Calculated properties

Calculations on ThMg2S4 in Cmmm with SevenNet-l3i5 (machine-learned potential) (remark: without LO-TO splitting) yield a maximum zone-center phonon frequency (no LO-TO splitting) of 296 cm^-1. Calculations on ZnK2Cl4 in I4/mmm (cell parameters taken from Rb2ZnCl4) with HSE06 hybrid DFT (remark: without LO-TO splitting) yield a maximum zone-center phonon frequency (no LO-TO splitting) of 202 cm^-1. With r2SCAN meta-GGA, we obtain for Mg2BaAs2 in Fddd a D_calc of 4.072 g cm⁻³, a mean nearest-neighbour distance of 2.748 Å, a lattice parameter a of 8.700 Å, a lattice constant b of 11.04 Å, a unit-cell parameter c of 11.40 Å and a ⟨d_NN⟩ (As site, 4-fold coordination) of 2.652 Å. Calculations on Pt2PdZrSc2 in C2/c (biaxial ε_∥ = -1%, (001) plane) with SevenNet-0 (machine-learned potential) (remark: without LO-TO splitting) yield a maximum zone-center phonon frequency (no LO-TO splitting) of 198 cm^-1. Calculations on ZnMg3O4 in Pm with DD-r²SCANH yield a theoretical lowest direct band-gap energy E_dir of 5.857 eV. With r2SCAN meta-GGA, we obtain for Tl2CuAgS4 in I-42m (biaxial ε_∥ = +2.4%, (001) plane) a volume of 24.2 Å3/atom. Calculations on CoNb2Si2 in Immm with HSE06 hybrid DFT yield a density of electronic states g(E) within roughly 0.2 eV on either side of the Fermi level of 0.436 states/eV per atom, a G_VRH of 145.4 GPa, a Young's modulus (Voigt–Reuss–Hill average) of 360.2 GPa, a Poisson's ratio ν_H in the Hill approximation of 0.239, an isotropic aggregate V_P of 7.663 km s⁻¹ and an isotropic aggregate V_S of 4.488 km s⁻¹. Calculations on Ca4O4BrCl3 in Cm with r²SCAN+D3(BJ) yield a formation enthalpy of -2.45 eV/atom. Calculations on TlHSe in P-1 with rev-vdW-DF2 yield a volume of 26.8 Å3/atom. Calculations on Cu2CdTiS4 in I-42m (-1% uniaxial strain along [100]) with DFT (PBEsol) (remark: doubtful) yield an average high-frequency dielectric constant of 11.19 and a static refractive index n(0) averaged over directions of 3.345. Calculations on Hg3STe2 in Imm2 with rev-vdW-DF2 yield a lowest optical phonon frequency at Γ (imaginary shown as negative) of 18.17 cm^-1. Calculations on SnGe in C2/m (at 4 GPa) with PET-OMat-S (machine-learned potential) yield a volume of 27.8 Å3/atom. With SevenNet-0 (machine-learned potential), we obtain for SnCa2Se4 in Pbam a formation enthalpy of -1.28 eV/atom. With DFT (PBEsol), we obtain for GeSn2SiO8 in Cmm2 (remark: without LO-TO splitting) a maximum zone-center phonon frequency (no LO-TO splitting) of 810 cm^-1. Calculations on Hf3Te2SH3Br3 in Cm with r²SCANh yield a theoretical band gap of 2.46 eV. Calculations on ZnIn2SnN4 in I-4 with PET-OMAD-S (machine-learned potential) yield a volume of 14.5 Å3/atom. Calculations on InSc2Y2N5 in Immm with PET-OMat-S (machine-learned potential) yield a compression modulus of 163 GPa. With DFT (PBEsol), we obtain for InGa2Al3As6 in P3m1 (+1.5% biaxial strain in the (0001) plane) a volume of 24.2 Å3/atom. Calculations on ScBiO3 in R3c with rSCAN yield a formation enthalpy of -2.61 eV/atom. With DFT-LDA, we obtain for GaAl6As5Bi2 in R3m (remark: doubtful: it includes the strain energy of another functional's geometry) a formation enthalpy of -0.26 eV/atom. Calculations on Ge4C in C2/m with DFT-LDA yield a density of electronic states g(E) within roughly 0.2 eV on either side of the Fermi level of 0.047 states/eV per atom. With DFT (PBEsol), we obtain for ZnTlAlSe3Te in P1 (-1.5% biaxial strain in the (001) plane, other dimensions held) a strain energy of 3.499 meV per atom and an average in-plane stress (σ_xx + σ_yy)/2 (tensile > 0) of -1.447 GPa. Calculations on LiScNiGe in F-43m (on the lattice of LiScNiSi) with mBEEF yield a net magnetization of 0.00 Bohr magnetons per atom. With optB86b-vdW, we obtain for NiTi2La in P4/mmm a density of electronic states g(E) within roughly 0.2 eV on either side of the Fermi level of 1.419 states/eV per atom.